Simulation summary

With r²SCAN+rVV10, we obtain for the reaction Si-H* + SiMe3(NMe2) → Si-NMe2* + SiHMe3 (ligand's swap with surface hydrogen) on 2×1-reconstructed Si(100) with each dimer atom terminated by one H (surface cell area 1.18 nm²) a zero-point energy correction to the activation energy from the adsorbed state of -0.03 eV, a zero-point energy correction to the transition-state energy relative to the separated reactants of -0.03 eV, a zero-point vibrational contribution to ΔE_ads in the pre-reaction state of 0.00 eV and a zero-point energy correction to the reaction energy from the separated reactants to the separated products of 0.02 eV. With r²SCAN+rVV10, we obtain for the reaction O-AlMe(OiPr)* + H2O + H2O → O-Al(OH)(OiPr)* + CH4 + H2O (co-reactant's ligand exchange; following O-H* + AlMe2(OiPr) → O-AlMe(OiPr)* + CH4; the grafted Al is bonded to one O and one OH of the surface) on alpha-cristobalite SiO2 (101) surface, single silanol coverage 4.9 /nm² (surface cell area 1.63 nm²) a zero-point energy correction to the activation energy from the adsorbed state of -0.10 eV, a zero-point energy correction to the transition-state energy relative to the separated reactants of 0.12 eV, a zero-point correction to the co-adsorption energy of both molecules before reaction of 0.23 eV and a zero-point energy correction to the reaction energy from the separated reactants to the separated products of 0.04 eV.